Computed values

When Heusler YPd₂Sn is calculated with HSE06 hybrid DFT (remark: doubtful: it includes the strain energy of another functional's geometry), the energy of formation is -1.07 eV/atom.
We ran HSE06+D3(BJ) on a 2D sheet of Ta₂W₂MoS₁₀ (Cm) (2L) (remark: doubtful) and found that its ionization energy is 5.89 eV.